{"compound": "ZnNiRhSc", "space_group": "F-43m", "system": "neutral point defect Zn_{Sc}, 32-atom supercell, referenced to the pure elements", "method": "LDA", "remark": "doubtful: it includes the strain energy of another functional's geometry", "defect formation enthalpy ΔHf [eV]": 1.15}
{"compound": "Ga2Ti6As", "space_group": "P-62m", "method": "PBEsol", "computed bandgap [eV]": 0.00}
{"compound": "CuCo2Ti3(10-10) surface", "space_group": "P-3m1", "system": "3.6 Å slab", "method": "BEEF-vdW", "remark": "doubtful: it includes the strain energy of another functional's geometry", "surface energy γ [J m-2]": 2.11}
{"compound": "Pd6MoMg", "space_group": "P4/mmm", "system": "neutral point defect v_{Pd} (next to 2 Mg, 2 Mo and 8 Pd), 32-atom supercell, referenced to the pure elements", "method": "r²SCAN", "defect formation enthalpy ΔHf [eV]": 1.90}
{"compound": "MgZrO3", "space_group": "R-3", "system": "(11-20) surface, 8.0 Å film", "method": "r²SCAN", "conduction band minimum below the vacuum level [eV]": 2.53}
{"compound": "purple plague (Al2Au)", "space_group": "Fm-3m", "system": "(311)-oriented surface, 9.1 Å slab", "method": "PBEsol", "near-Fermi-level density of states (DOS, window half-width ≈ 0.2 eV) [states/eV per atom]": 0.484}
{"compound": "TiKPSe5", "space_group": "C2/m", "method": "HSE06", "shortest nearest-neighbor distance [Å]": 2.149}
{"compound": "ZnNi2Sc", "space_group": "P4/mmm", "method": "MACE-MPA-0 (machine-learned potential)", "heat of formation [eV/atom]": -0.39}
{"compound": "CuAu4(100) surface", "space_group": "I4/m", "system": "12.8 Å slab", "lab value": "Cu0.2Au0.8 (alloy): mean surface energy 1.14 J/m² (1123 K)", "method": "TM", "remark": "doubtful: it includes the strain energy of another functional's geometry", "surface energy γ [J m-2]": 1.64}
{"compound": "AlB2-type ZrB2", "space_group": "P6/mmm", "system": "point defect Ag_{Zr}, site fraction 1/8", "method": "HSE06", "near-Fermi-level density of states (DOS, window half-width ≈ 0.4 eV) [states/eV per atom]": 0.131}
{"compound": "SnIrSe4", "space_group": "C2/m", "system": "freestanding sheet, thickness 1 layer", "method": "r2SCAN+D3(BJ)", "heat of formation [eV/atom]": -0.27}
{"compound": "Zn2MgTe3(010) surface", "space_group": "Cc", "system": "6.6 Å slab", "method": "optPBE-vdW", "conduction band minimum below the vacuum level [eV]": 3.53}